{"formula": "BaSr2Ca3", "sg": "P4/mmm", "xc": "r²SCAN", "DOS near EF (about ±0.4 eV) [states/eV per atom]": 1.410}